DFT results

| crystal | symmetry | system | functional | remark | result |
|---|---|---|---|---|---|
| rhombohedral Sc4RhNi2Zn | R-3m | - | DFT-r2SCAN | - | density of electronic states g(E) within roughly 0.2 eV on either side of the Fermi level 0.598 states/eV per atom |
| Ba2TlSbO6 | Fm-3m | -3% biaxial strain in the (001) plane | DFT-HSE06 | - | ρ 8.084 g/cm3; average nearest-neighbor distance 2.162 Å; minimum distance from Tl to its nearest neighbors 2.125 Å; d_max from Tl to its first coordination shell 2.320 Å; strain perpendicular to the (001) plane 2.641 % |
| Sc4C3 | I-43d | -0.8% biaxial strain in the (110) plane | DFT-r2SCAN | - | volume 13.3 Å^3/atom |
| hexagonal ScNi3Si2 | P6/mmm | on the lattice of YNi3Si2 | DFT-r2SCAN | - | average nearest-neighbor distance 2.436 Å; mean distance d_avg of the 18 nearest atoms from the Sc site 3.086 Å |
| hexagonal Ti4InCN2 | P-6m2 | - | DFT-r2SCAN | - | ρ 5.910 g/cm3; average nearest-neighbor distance 2.225 Å; a-axis length 3.034 Å; lattice parameter c 12.21 Å; mean distance d_avg of the 12 nearest atoms from the In site 3.004 Å |
| AgCrP2S6 | P2/c | -1.2% uniaxial strain along [001] | r²SCAN+rVV10 | not the ground state | hole conductivity effective mass (directional harmonic mean) 1.893 m_e; highest spin moment of any atom 3.012 μ_B; ΔE vs. the undeformed cell 0.980 meV per atom; uniaxial stress σ (positive in tension) -1.239 GPa |
| GeSb2Te4 (GST124) | - | free-standing 2D crystal, +2% uniaxial strain along a shortest lattice vector, other dimensions held | DFT-r2SCAN | - | hole conductivity effective mass (directional harmonic mean) 0.231 m_e |
| AuCuSb | F-43m | - | DFT-r2SCAN | - | ΔEf 0.04 eV atom⁻¹ |
| orthorhombic GeClF3 | Cmc2_1 | at 3 GPa | DFT (LDA) | - | electron effective mass m* 0.51 m_e |
| tetragonal BaRuGa6 | P4/mmm | - | DFT-PBEsol | - | ΔEf -0.34 eV atom⁻¹ |
| orthorhombic ordered InTe0.5Se0.5 | Fmmm | -2.25% biaxial strain in the (010) plane | DFT-PBEsol | - | volume 27.7 Å^3/atom |
| orthorhombic SrPdSi2 | Cmcm | - | MS1 | doubtful: it includes the strain energy of another functional's geometry | ΔEf -0.53 eV atom⁻¹ |
| tetragonal Ba2Cu4Sn3Bi | P-4m2 | - | OFR2 | doubtful | density of electronic states g(E) within roughly 0.2 eV on either side of the Fermi level 0.542 states/eV per atom |
| tetragonal MnNi5Ga4 | P4/mmm | at 20 GPa | PBEsol+SOC | - | magnetic moment per atom 0.40 μB/atom |
| orthorhombic LiCoN | Pmn2_1 | - | TPSS | - | density of electronic states g(E) within roughly 0.2 eV on either side of the Fermi level 0.496 states/eV per atom |
| FeTi2Si2 | P4/mbm | +1.5% biaxial strain in the (100) plane, other dimensions held | DFT-PBEsol | doubtful | ΔE vs. the undeformed cell 6.461 meV per atom |
| orthorhombic MoRuCoSi3 | Pmm2 | - | PET-OMat-S (machine-learned potential) | - | softest optical mode frequency at q = 0 (negative if unstable) 159.6 cm-1 |
| LaScAl2O6 | P4/mmm | +2.25% shear strain between [100] and [001] | DFT-r2SCAN | - | hole conductivity effective mass (directional harmonic mean) 0.791 m_e; ΔE vs. the undeformed cell 2.306 meV per atom; tangential stress 3.249 GPa |
| rhombohedral CdGa4P4S | R3m | - | DFT-PBEsol | without LO-TO splitting | highest optical phonon frequency at Γ 376 cm-1 |
| orthorhombic FePtNi3 | Imm2 | - | DFT-r2SCAN | - | volume 11.9 Å^3/atom |
| tetragonal Mg3NbAu4 | P4/mmm | - | PET-MAD-S 1.6 (machine-learned potential) | - | elastic stiffness coefficient c44 64.20 GPa; Voigt-Reuss-Hill Poisson ratio ν_VRH 0.348; longitudinal sound velocity vl (polycrystalline) 3.462 km s⁻¹; isotropic aggregate VS 1.670 km s⁻¹; Debye temperature (elastic) 215.5 K |
| K3ScH2F4 | C2/m | - | DFT-r2SCAN | - | ΔEf -2.50 eV atom⁻¹ |
| monoclinic Si7C | Pm | +1% biaxial strain in the (100) plane | DFT-r2SCAN | - | d_max from Si to its first coordination shell 2.458 Å; strain perpendicular to the (100) plane -0.263 % |
| rhombohedral SrMg2Au2Al2 | R-3m | - | DFT-HSE06 | - | density of electronic states g(E) within roughly 0.2 eV on either side of the Fermi level 0.435 states/eV per atom |